Simulation summary

Ge(100)-(2×1):H with one H bonded to each Ge of every dimer, band of the symmetric C-H stretch of CH3 bonded to Si (3 modes per cell) at the reacting site after the step Ge-H* + SiMe3(NMe2) → Ge-SiMe3* + HNMe2, A_cell = 1.3 nm² | GGA-PBEsol (remark: the product may have lower forms) | harmonic wavenumber (intensity-weighted mean) 2939 cm-1
bare Ru(0001), inhibitor layer of hexanethiol (bound by HexSH → C6H13S* + ½ H2), 1.57 nm² cell | RPBE//r2SCAN+rVV10 (remark: r2SCAN+rVV10 missed its lab check on layers' densities and losses) | saturation coverage (until sites run out or further molecules gain over 2.0 eV less than the first) 5.7 molecules per nm²
reduced-density amorphous SiO2, one CO molecule | transition-state theory on r2SCAN+rVV10 (remark: not checked against measurements; the glass is a bond-switching model; uncertain by an order of magnitude or more; a real film may be far more permeable) | log10 of the permeability in mol/(m s Pa) (dilute gas, 25 °C, median over 5 cells) -13.1 | log10 of the permeability in mol/(m s Pa) (dilute gas, 200 °C, median over 5 cells) -13.7 | log10 of the permeability in mol/(m s Pa) (dilute gas, 400 °C, median over 5 cells) -13.9 | log10 of the permeability in mol/(m s Pa) (dilute gas, 900 °C, median over 5 cells) -13.8
reaction Rh(EtCp)(chd)(g) + 13 NH3(g) → Rh(s) + 13 HCN(g) + 43/2 H2(g), chd: 1,3-cyclohexadiene | r2SCAN+rVV10//rev-vdW-DF2 (remark: this method missed its lab check, putting depositions too far uphill) | electronic reaction energy 31.21 eV | reaction free energy with each gas at 1 bar (200 °C) 13.00 eV | reaction free energy with each gas at 1 bar (300 °C) 10.25 eV | reaction free energy with each gas at 1 bar (400 °C) 7.43 eV
Cu(111)-supported Pt6 cluster, energetically best arrangement flat on the substrate | r2SCAN+rVV10 | shortest Pt-Pt distance within the cluster 2.58 Å | shortest distance to a surface Cu atom 2.47 Å | net Bader charge on the cluster -1.60 e | net Hirshfeld spin moment on the cluster 0.6 μB | adhesion energy against the free cluster frozen in this shape (positive if bound) 14.10 eV
amorphous TiO2 with 4.1 OH per nm², reaction [C2H5O]* + MoCl5 → Cl* + [C2H5O]MoCl4 at a full inhibitor layer of ethanol (bound by EtOH + OH* → C2H5O* + H2O; 4.1 per nm²), less one molecule per cell,, 1.46 nm² cell | rev-vdW-DF2//r2SCAN+rVV10 (remark: not checked against measurements; from a constrained structure, not a true saddle; one patch of a glass that a learned potential made; the products lie above the transition state) | transition-state energy (relative to the separated reactants) -0.85 eV
amorphous InGaZnO4 of low density (4.75 g/cm³), Ga atom (bonded to 4 O; 3.85 Å from the defect) at an O vacancy (charge +2; the missing O was bonded to 2 In and 1 Ga; nearest metals In at 2.1 Å, In at 2.3 Å, Ga at 2.7 Å, Ga at 3.3 Å and Ga at 3.9 Å) | r²SCAN (remark: such values missed their lab check; a learned potential made the glass) | quadrupole coupling C_Q of ⁷¹Ga -27.0 MHz | field-gradient asymmetry η 0.79
Mo [Im-3m], Ge on Mo's site at the coherent twin boundary on (112) | PBEsol on r2SCAN geometries (remark: not checked against measurements) | segregation energy (on the site nearest the fault plane, negative if bound) -0.059 eV | segregation energy (on the lowest site near the fault, negative if bound) -0.212 eV
amorphous Al2O3 with 7.2 OH per nm², surface Al atom (bonded to 3 O, and to S of the adsorbate; 1.7 Å below the adsorbate-free surface's top heavy atom) beside reacted atomic S (turned into HOS (with OH from the slab, on Al)), coverage 0.90 per nm² | r2SCAN+rVV10 (remark: one small patch, and a learned potential made the glass; the surface is metastable, as it has a lower form; other products may be lower) | shortest bond length Al-O 1.75 Å | longest bond length Al-O 1.83 Å | bond length Al-S (to the adsorbate) 2.25 Å
clean (110) surface of NiAl, N atom (bonded to 2 C and Hf; one of 2 alike) of intact adsorbed Hf(NMe2)4, 1.08 nm⁻² coverage | r2SCAN on r2SCAN+rVV10 geometries (remark: the hole is probably overscreened in this small cell) | Bader charge of N (with the core hole, counting its charge) -1.19 e | adsorbate's gain of Bader electrons with the core hole (which overstates the charge transfer) 0.58
bare (100) surface of TiN, ordered monolayer of the alkyne C6H10 (R-C≡CH → RCC* + ½ H2, R = butyl), surface density 3.2 molecules per nm², 2 in each cell | r2SCAN+rVV10 on rev-vdW-DF2 geometries (remark: this kind of calculation missed its lab check; such changes were mostly too negative) | change in work function on coating 0.89 eV
amorphous HfO2 with 6.7 OH/nm², tricarbonyl(trimethylenemethane)ruthenium adsorbed on a full inhibitor layer of trimethoxy(propyl)silane (bound by Si(nPr)(OMe)3 + H* → SiC5H13O2* + CH4O; 2.5 per nm²), less one molecule per cell,, slab cell with a surface area of 1.19 nm² | r2SCAN+rVV10 (remark: one patch of a glass that a learned potential made) | shortest distance from the molecule's H to the surface's Hf 3.25 Å | height of the precursor's Ru above the undisturbed layer's top heavy atom 0.1 Å | net Bader charge of the adsorbed molecule -0.02 e
β-silicon nitride [No. 176], germanium-for-silicon substitution, charge -2, atom: N with 2 Si at 1.69 Å and 1 Ge at 2.01 Å, 1.8 Å from the defect | r²SCAN | Bader charge of N (ground state) -2.15 e | change in the Bader charge of N (from the perfect crystal) 0.18 e
homogeneous gas reaction Al(CH3)2Cl + H → Al(CH2)(CH3)Cl + H2 (abstraction by H) | PBE0-D3(BJ)//ωB97X-D3(BJ) (remark: the same calculation in ωB97M-V missed its lab check on activation energies) | activation enthalpy at 298 K (from separated reactants, doublet path) 19.2 kJ/mol
gaseous Mo(NtBu)(OH)⁻, triplet, anion of: (tert-butylimido)(hydroxo)molybdenum | ωB97X-D3(BJ) | zero-point energy 3.766 eV
corundum-type gallium oxide, magnesium-for-gallium substitution, q = -1, defect density 1×10²⁰ cm⁻³, without phonon-carrier scattering, orientational average | PBEsol (partly with r2SCAN force constants) + T-matrix and Boltzmann transport (remark: the same calculation in r2SCAN missed its lab check on dopants that give free carriers; the defect's scattering is probably a little low) | lattice thermal conductivity at 300 K (with only the defect's force-constant change) 15.1 W/(m K)